DFT results

Calculations on Pt2SiGe2 (space group R3m) with SCAN (remark: doubtful: it includes the strain energy of another functional's geometry) yield a heat of formation of 0.00 eV atom⁻¹.
Calculations on FeMoSe4 (space group P2/c) with r2SCAN meta-GGA yield a heat of formation of -0.28 eV atom⁻¹.
With rev-vdW-DF2, we obtain for ScGeTe4 (space group Cmc2_1) (at 1.5 GPa) a mean atomic volume of 27.8 A^3/atom.
With r2SCAN meta-GGA, we obtain for YbBr2 (space group Pnnm) an elastic-constant Debye temperature T_D of 161.4 K.
Calculations on SOBr2 (space group P2_1/c) (at 1 GPa) with HSE06+D3(BJ) yield a calculated E_gap of 3.31 eV.
With MS0, we obtain for LiBSe2 (space group I-42d) (-1% uniaxial strain along [001]) a calculated E_gap of 2.64 eV.
Calculations on Sr2CaAl7 (space group P-4m2) with HSE06 hybrid DFT (remark: doubtful) yield a DOS within ~0.2 eV of E_F of 0.252 states/eV per atom.
Calculations on Hg3PbTe4 (space group Pm-3m) with r2SCAN meta-GGA yield a mean atomic volume of 30.0 A^3/atom.
Calculations on In2BAl5N8 (space group Cm) with PET-OMAD-S (machine-learned potential) yield a mean atomic volume of 11.0 A^3/atom.
Calculations on Nb3Co2PtSi3 (space group P3m1) with SevenNet-l3i5 (machine-learned potential) yield a single-crystal elastic constant C44 of 46.26 GPa, a ν_H of 0.404, a polycrystalline longitudinal sound velocity of 5.168 km/s, a polycrystalline shear wave velocity of 2.071 km/s and an elastic-constant Debye temperature T_D of 277.3 K.
Calculations on La6Mn2InGaS14 (space group P3) (spins alternating (0001) planes) with HSE06 hybrid DFT yield a calculated E_gap of 3.10 eV.
Calculations on CeScSi (space group I4/mmm) with DFT-LDA yield a calculated E_gap of 0.00 eV.